Within transition-state theory on ωB97M-V//r2SCAN+rVV10, the reaction O-H* + AlMe3 → O-AlMe2* + CH4 (first ligand exchange) on amorphous InGaZnO$_4$ surface with an OH density of 6.9 nm⁻² (in-plane supercell area 1.16 nm²) (remark: r2SCAN+rVV10 missed its lab check on barriers; one patch of a glass that a learned potential made) is found to have a log10 of the rate constant of crossing the barrier in s⁻¹ (from the adsorbed state, 100 °C) of 6.1, a log10 of the rate constant of crossing the barrier in s⁻¹ (from the adsorbed state, 200 °C) of 7.5, a log10 of the rate constant of crossing the barrier in s⁻¹ (from the adsorbed state, 300 °C) of 8.3 and a log10 of the rate constant of crossing the barrier in s⁻¹ (from the adsorbed state, 400 °C) of 9.0.